Simulation summary

Calculations on PbInS2Br (P21/m) with r²SCAN+rVV10 yield an enthalpy of formation of -0.77 eV atom⁻¹.

Calculations on TlInZrBr$_6$ (P$\bar{3}$1c) with r²SCAN+rVV10 yield an enthalpy of formation of -1.24 eV atom⁻¹.

Calculations on LaPt$_{10}$Bi (Pmmm) with r2SCAN yield a distance between nearest platinum atoms of 2.66 Å, a distance between the nearest platinum and bismuth atoms of 3.04 Å and a distance between the nearest lanthanum and platinum atoms of 3.13 Å.

With r2SCAN, we obtain for YRhPtAu (Pmmm) (remark: metallic, and in good metals electrons carry most of the heat) a Pugh ratio (K/G) of 2.36, a longitudinal acoustic velocity of 4.27 km s⁻¹, a transverse speed of sound of 2.22 km s⁻¹, a v$_m$ of 2.48 km s⁻¹, a T$_D$ of 285 K and a minimum lattice thermal conductivity κ$_{min}$ of 0.72 W/(m K).